Computed values

With DFT (LDA), we obtain for the (010) surface plane of orthorhombic CoSe2 (11.4 Å thin film) (remark: doubtful: it includes the strain energy of another functional's geometry) a surface energy of 0.70 J/m2.
Calculations on the (001) surface plane of B19 MoRh (4.8 Å thin film) with DFT-r2SCAN yield an average nearest-neighbor distance ⟨dNN⟩ of 2.638 Å, a slab thickness between the outermost nuclei of 2.909 Å and a minimum interatomic distance of 2.638 Å.
Calculations on Zn at the Pb position in rock-salt PbTe in Fm-3m (site fraction 1/16) with DFT-PBEsol yield a substitution energy of 0.73 eV.
With DFT-HSE06, we obtain for the (11-20) surface of KBiSSe in R3m (10.4 Å film) a computed band gap Eg of 2.01 eV.
With HLE17, we obtain for As6Mg4NbSb in Cm an absorption edge at α = 10 μm⁻¹ of 1.514 eV, a reflectivity at 589 nm of 33.23 %, a real part of the complex refractive index at 589 nm of 3.047, an optical constant k at λ = 589 nm of 1.369, a real part of the complex refractive index at 193 nm of 1.683 and an optical constant k at λ = 193 nm of 1.788.
Calculations on Ni at the Ti position in NTi (site fraction 1/16) with r2SCAN+rVV10 yield a D(E) averaged from about 0.4 eV below to about 0.4 eV above EF of 0.405 states/eV per atom, a spin polarisation near the Fermi level of -5.05 %, a net spin magnetization integrated over the cell of 1.908 Bohr magnetons and a highest spin moment of any atom of 1.495 Bohr magnetons.
Calculations on a neutral Hf vacancy in C4HfTa3 in I4/mmm (32 atoms per supercell, pure elements as reference) with r2SCAN+SOC (remark: doubtful: it includes the strain energy of another functional's geometry) yield an energy of formation of 5.25 eV.
Calculations on the (10-10) surface plane of GaHfRu in P-62m (6.1 Å thin film) with DFT-r2SCAN yield an E_vac − EF of 4.34 eV.
With DFT-PBEsol, we obtain for the (100) surface plane of Ir8Ni in I4/mmm (8.1 Å thin film) an E_vac − EF of 5.03 eV.
Calculations on neutral antisite Rh on the Au sublattice in AuMg2Rh in Fm-3m (32 atoms/cell) with r2SCAN+SOC yield a D(E) averaged from about 0.4 eV below to about 0.4 eV above EF of 0.320 states/eV per atom.
With DFT-r2SCAN, we obtain for the (100) surface plane of BGaMn in Cmmm (8.4 Å thin film) a D(E) averaged from about 0.2 eV below to about 0.2 eV above EF of 0.353 states/eV per atom, a spin polarisation near the Fermi level of 8.97 % and a highest spin moment of any atom of 3.004 Bohr magnetons.
With PET-MAD-S 1.6 (machine-learned potential), we obtain for BrCs2Hg in Cmcm a bulk modulus B0 of 8 GPa.
With DFT-HSE06, we obtain for Fe at the vanadium position in scheelite-type O4VY (site fraction 1/4) a computed largest Eg near the Fermi energy of 2.000 eV, a computed energy of the lowest unoccupied state relative to the highest occupied state of 2.000 eV, a net spin magnetization integrated over the cell of 3 Bohr magnetons and a highest spin moment of any atom of 2.566 Bohr magnetons. Experiment gives undoped O4VY (I41/amd) a band gap of 3.5 eV.
With AM05, we obtain for In at the Hg position (site 2 of 2) in BrCuHgSe in Pmma (site fraction 1/8) a computed largest Eg near the Fermi energy of 0.409 eV and a computed energy of the lowest unoccupied state relative to the highest occupied state of 0.000 eV.
With DFT-PBEsol, we obtain for Pb4SSe4Sn in R3m an E_f of -0.52 eV/atom.
With r2SCAN+D3(BJ), we obtain for a 2D sheet of Hf3S10V2 in C2/m (layer number N = 1) a D(E) averaged from about 0.2 eV below to about 0.2 eV above EF of 0.335 states/eV per atom, a spin polarisation near the Fermi level of 91.87 % and a highest spin moment of any atom of 1.095 Bohr magnetons.